Calculated properties

formula	space group	functional	result
monoclinic Na3Mg2CoO6	C2/m, no. 12	r2SCAN+U	mean Bader charge (Na) 0.86 e; mean Bader charge (Mg) 1.74 e; mean Bader charge (Co) 1.77 e; mean Bader charge (O) -1.31 e
TlGeAsO6	P312	r2SCAN	mean Bader charge (Tl) 1.80 e; mean Bader charge (Ge) 2.56 e; mean Bader charge (As) 2.89 e; mean Bader charge (O) -1.21 e
tetragonal CoGaAlO4	P4_122, no. 91	r2SCAN+U	mean Bader charge (Co) 1.38 e; mean Bader charge (Ga) 2.01 e; mean Bader charge (Al) 2.56 e; mean Bader charge (O) -1.49 e
orthorhombic Rb2LiVTe4	Fddd, no. 70	r2SCAN+rVV10	mean Bader charge (Rb) 0.80 e; mean Bader charge (Li) 0.87 e; mean Bader charge (V) 1.16 e; mean Bader charge (Te) -0.91 e
orthorhombic CaPdAl	Pbcm, no. 57	r2SCAN	mean Bader charge (Ca) 1.34 e; mean Bader charge (Pd) -2.34 e; mean Bader charge (Al) 1.00 e
ScMgPd14	P4/mmm	r2SCAN	mean Bader charge (Sc) 1.66 e; mean Bader charge (Mg) 1.62 e; mean Bader charge (Pd) -0.23 e
C12H18O2S	P-1	r2SCAN+rVV10	mean Bader charge (C) 0.11 e; mean Bader charge (H) 0.06 e; mean Bader charge (O) -1.16 e; mean Bader charge (S) -0.04 e
orthorhombic Pd3CuGa	Cmcm, no. 63	r2SCAN	mean Bader charge (Pd) -0.31 e; mean Bader charge (Cu) 0.24 e; mean Bader charge (Ga) 0.68 e
trigonal BaScAu2Sb2	P-3m1, no. 164	r2SCAN+rVV10	mean Bader charge (Ba) 1.28 e; mean Bader charge (Sc) 1.60 e; mean Bader charge (Au) -1.01 e; mean Bader charge (Sb) -0.43 e
hexagonal ZnGa4Sn	P6/mmm, no. 191	r2SCAN	mean Bader charge (Zn) 0.17 e; mean Bader charge (Ga) -0.10 e; mean Bader charge (Sn) 0.23 e
La4CuZn3	P4/mmm	r2SCAN	mean Bader charge (La) 1.14 e; mean Bader charge (Cu) -1.24 e; mean Bader charge (Zn) -1.11 e
monoclinic Sc4Mo2Sn3C3	C2/c, no. 15	r2SCAN	mean Bader charge (Sc) 1.58 e; mean Bader charge (Mo) 0.84 e; mean Bader charge (Sn) -0.81 e; mean Bader charge (C) -1.86 e
monoclinic Pt4AgB	C2/c, no. 15	r2SCAN	mean Bader charge (Pt) -0.20 e; mean Bader charge (Ag) 0.27 e; mean Bader charge (B) 0.53 e
orthorhombic Sc2TaRh3	Cmmm, no. 65	r2SCAN	mean Bader charge (Sc) 1.58 e; mean Bader charge (Ta) 1.30 e; mean Bader charge (Rh) -1.48 e
tetragonal BaAgIn2Ge	I4mm, no. 107	r2SCAN	mean Bader charge (Ba) 1.28 e; mean Bader charge (Ag) -0.58 e; mean Bader charge (In) 0.08 e; mean Bader charge (Ge) -0.85 e
rhombohedral ordered Cs0.5Na0.5BH4	R-3m, no. 166	r2SCAN	mean Bader charge (Cs) 0.86 e; mean Bader charge (Na) 0.90 e; mean Bader charge (B) 1.81 e; mean Bader charge (H) -0.67 e